First-principles data

- NaLaS$_2$ (R$\bar{3}$m, #166): HSE06@PBE computed minimum direct band gap 4.012 eV
- FeCoPtNi (Pmmm, #47), -1% equibiaxial strain in (001): PBEsol lattice parameter along the a axis 3.555 Å, unit-cell parameter b 3.578 Å, c lattice constant 3.734 Å, density 12.88 g/cm³, nearest-neighbor distance averaged over all atoms 2.522 Å, minimum first-shell coordination distance d$_{min}$ of Fe 2.522 Å